Calculated properties

At the PBEsol level, ZnS (wurtzite), Ca content 16.7% of cation sites (unstressed single-domain crystal, disorder represented by a single Zn40Ca8S48 quasirandom cell) (remark: not checked against measurements; functionals disagree widely) shows a d33,f with in-plane substrate clamping, along c of 8.76 pm/V.
At the r2SCAN level, vacancy-compensated Sc-doped Pca2₁ Hf0.5Zr0.5O2, Sc on 12.5% of cation sites and vacancies on 3.12% of O sites (biaxially strained (-2%) (001) film, one Hf14Zr14Sc4O62 special quasi-random supercell, monodomain state, direction 1 the long axis and direction 3 the polar axis, with P measured from fluorite) (remark: not checked against measurements; the polar phase is strongly distorted; functionals disagree widely) shows an effective d33 of a film clamped by its substrate, along the film normal of 2.93 pm/V.
According to PBEsol, polar orthorhombic (Pca21) Hf0.5Zr0.5O2 with Sr on 3.12% of the cation sites and compensating vacancies on 1.56% of the O sites ((111) film at +1% biaxial strain, one quasi-random Zr16Hf15SrO63 cell, single domain, axis 1 the long one and 3 along the polarization as counted from fluorite) (remark: not checked against measurements) has an effective d33 of a film clamped by its substrate, along the film normal of -1.83 pm/V.
According to r2SCAN, Ge-substituted Pca2₁ Hf0.5Zr0.5O2, 6.25% of cation sites (biaxially strained (0%) (111) film, one Hf15Zr15Ge2O64 special quasi-random supercell, monodomain state, direction 1 the long axis and direction 3 the polar axis, with P measured from fluorite) (remark: not checked against measurements) has an effective d33 of a film clamped by its substrate, along the film normal of -5.11 pm/V.
At the r2SCAN level, polar orthorhombic (Pca21) Hf0.5Zr0.5O2 with Ba on 3.12% of the cation sites and compensating vacancies on 1.56% of the O sites ((001) film at +1% biaxial strain, one quasi-random Zr16Hf15BaO63 cell, single domain, axis 1 the long one and 3 along the polarization as counted from fluorite) (remark: not checked against measurements) shows an effective d33 of a film clamped by its substrate, along the film normal of -4.86 pm/V.
At the r2SCAN level, Zn/Zr co-substituted wurtzite AlN with cation-site fractions of 8.33% Zn and 8.33% Zr ((0001) thin film under +2% biaxial strain, one quasirandom Al40Zn4Zr4N48 supercell, monodomain state) (remark: the same calculation in r2SCAN+rVV10 missed its lab check) shows an effective d33 of a film clamped by its substrate, along the film normal of 8.00 pm/V.
According to LDA, vacancy-compensated Zn-doped Pca2₁ ZrO2, Zn on 3.12% of cation sites and vacancies on 1.56% of O sites (biaxially strained (0%) (111) film, one Zr31ZnO63 special quasi-random supercell, monodomain state, direction 1 the long axis and direction 3 the polar axis, with P measured from fluorite) (remark: not checked against measurements) has an effective d33 of a film clamped by its substrate, along the film normal of -1.63 pm/V.
According to r2SCAN, vacancy-compensated Ga-doped Pca2₁ Hf0.5Zr0.5O2, Ga on 6.25% of cation sites and vacancies on 1.56% of O sites (biaxially strained (-1%) (001) film, one Hf15Zr15Ga2O63 special quasi-random supercell, monodomain state, direction 1 the long axis and direction 3 the polar axis, with P measured from fluorite) (remark: not checked against measurements) has an effective d33 of a film clamped by its substrate, along the film normal of -1.89 pm/V.
According to r2SCAN+rVV10, Zn/Si co-substituted wurtzite GaN with cation-site fractions of 16.7% Zn and 16.7% Si ((0001) thin film under +2% biaxial strain, one quasirandom Ga32Zn8Si8N48 supercell, monodomain state) (remark: this method missed its lab check) has an effective d33 of a film clamped by its substrate, along the film normal of 2.83 pm/V.
According to r2SCAN+rVV10, GaN (wurtzite), Sc content 41.7% of cation sites ((0001) thin film under 0% biaxial strain, one quasirandom Ga28Sc20N48 supercell, monodomain state) (remark: this method missed its lab check) has an effective d33 of a film clamped by its substrate, along the film normal of 9.93 pm/V.
At the r2SCAN+rVV10 level, GaN (wurtzite), Sc content 33.3% of cation sites ((0001) thin film under -1% biaxial strain, one quasirandom Ga32Sc16N48 supercell, monodomain state) (remark: this method missed its lab check) shows an effective d33 of a film clamped by its substrate, along the film normal of 5.44 pm/V.
According to PBEsol, AlN (wurtzite), La content 8.33% of cation sites ((0001) thin film under -3% biaxial strain, one quasirandom Al44La4N48 supercell, monodomain state) (remark: the same calculation in r2SCAN+rVV10 missed its lab check) has an effective d33 of a film clamped by its substrate, along the film normal of 2.96 pm/V.
According to PBEsol, vacancy-compensated Ba-doped Pca2₁ HfO2, Ba on 3.12% of cation sites and vacancies on 1.56% of O sites (biaxially strained (-2%) (001) film, one Hf31BaO63 special quasi-random supercell, monodomain state, direction 1 the long axis and direction 3 the polar axis, with P measured from fluorite) (remark: not checked against measurements) has an effective d33 of a film clamped by its substrate, along the film normal of -2.14 pm/V.
According to LDA, vacancy-compensated Sc-doped Pca2₁ Hf0.5Zr0.5O2, Sc on 6.25% of cation sites and vacancies on 1.56% of O sites (biaxially strained (+3%) (111) film, one Hf15Zr15Sc2O63 special quasi-random supercell, monodomain state, direction 1 the long axis and direction 3 the polar axis, with P measured from fluorite) (remark: not checked against measurements) has an effective d33 of a film clamped by its substrate, along the film normal of 3.80 pm/V.
According to LDA, polar orthorhombic (Pca21) HfO2 with Nd on 6.25% of the cation sites and compensating vacancies on 1.56% of the O sites ((001) film at -2% biaxial strain, one quasi-random Hf30Nd2O63 cell, single domain, axis 1 the long one and 3 along the polarization as counted from fluorite) (remark: not checked against measurements) has an effective d33 of a film clamped by its substrate, along the film normal of -2.90 pm/V.
According to PBEsol, polar orthorhombic (Pca21) ZrO2 with La on 6.25% of the cation sites and Nb on 6.25% of the cation sites ((001) film at +2% biaxial strain, one quasi-random Zr28La2Nb2O64 cell, single domain, axis 1 the long one and 3 along the polarization as counted from fluorite) (remark: not checked against measurements) has an effective d33 of a film clamped by its substrate, along the film normal of -7.98 pm/V.
According to r2SCAN+rVV10, Pca2₁ ZrO2 (ε_biax = +3%, (001) film, monodomain, axes: 1 long, 3 along P (P = 0 in fluorite)) (remark: not checked against measurements) has an effective d33 of a film clamped by its substrate, along the film normal of -7.84 pm/V.
According to LDA, GaN (wurtzite), Lu content 16.7% of cation sites ((0001) thin film under -1% biaxial strain, one quasirandom Ga40Lu8N48 supercell, monodomain state) (remark: the same calculation in r2SCAN+rVV10 missed its lab check) has an effective d33 of a film clamped by its substrate, along the film normal of 3.26 pm/V.
At the r2SCAN+rVV10 level, Ce-substituted Pca2₁ HfO2, 12.5% of cation sites (biaxially strained (+2%) (111) film, one Hf28Ce4O64 special quasi-random supercell, monodomain state, direction 1 the long axis and direction 3 the polar axis, with P measured from fluorite) (remark: not checked against measurements) shows an effective d33 of a film clamped by its substrate, along the film normal of -1.33 pm/V.
At the PBEsol level, ZnO (wurtzite), Mg content 33.3% of cation sites ((0001) thin film under -2% biaxial strain, one quasirandom Zn32Mg16O48 supercell, monodomain state) (remark: the same calculation in r2SCAN+rVV10 missed its lab check) shows an effective d33 of a film clamped by its substrate, along the film normal of 4.71 pm/V.
At the PBEsol level, vacancy-compensated Ca-doped Pca2₁ Hf0.5Zr0.5O2, Ca on 3.12% of cation sites and vacancies on 1.56% of O sites (biaxially strained (+3%) (111) film, one Zr16Hf15CaO63 special quasi-random supercell, monodomain state, direction 1 the long axis and direction 3 the polar axis, with P measured from fluorite) (remark: not checked against measurements) shows an effective d33 of a film clamped by its substrate, along the film normal of 3.66 pm/V.
At the r2SCAN+rVV10 level, Al0.67Sc0.33N (wurtzite), B content 8.33% of cation sites ((0001) thin film under +1% biaxial strain, one quasirandom Al28Sc16B4N48 supercell, monodomain state) (remark: this method missed its lab check) shows an effective d33 of a film clamped by its substrate, along the film normal of 14.36 pm/V.
According to r2SCAN, vacancy-compensated Sr-doped Pca2₁ Hf0.5Zr0.5O2, Sr on 6.25% of cation sites and vacancies on 3.12% of O sites (biaxially strained (0%) (001) film, one Hf15Zr15Sr2O62 special quasi-random supercell, monodomain state, direction 1 the long axis and direction 3 the polar axis, with P measured from fluorite) (remark: not checked against measurements) has an effective d33 of a film clamped by its substrate, along the film normal of -3.72 pm/V.
According to r2SCAN, ZnO (wurtzite), Mg content 50% of cation sites ((0001) thin film under +2% biaxial strain, one quasirandom Zn24Mg24O48 supercell, monodomain state) (remark: the same calculation in r2SCAN+rVV10 missed its lab check) has an effective d33 of a film clamped by its substrate, along the film normal of 15.24 pm/V.